{"compound": "(111)-oriented CoSi2 with a bare surface ending in the atomic planes Si, Co, Si", "system": "surface Co atom (bonded to 7 Si, and to Cl of the adsorbate; 0.5 Å below the adsorbate-free surface's top heavy atom) beside reacted Si2Cl6 (split into Cl5Si2 (on Co) and Cl (on Co and Si)), surface coverage 0.91 nm⁻²", "method": "r2SCAN ΔSCF on r2SCAN+rVV10 geometries", "remark": "its lab check passed, but had no case like this; its calibration, in a metal, may not carry over; other products may be lower", "EB(Co 2p3/2) (EF = 0, calibrated to one experimental line) [eV]": 778.25}
{"compound": "clean Co(0001) surface", "system": "surface Co atom (bonded to 9 Co, and to O of the adsorbate; 0.2 Å above the adsorbate-free surface's top heavy atom) beside intact adsorbed MeOH, surface coverage 1.19 nm⁻²", "method": "PBEsol ΔSCF on r2SCAN+rVV10 geometries", "remark": "its calibration, in a metal, may not carry over; about the mean of a spin-split line", "EB(Co 2p3/2) (EF = 0, calibrated to one experimental line) [eV]": 778.22}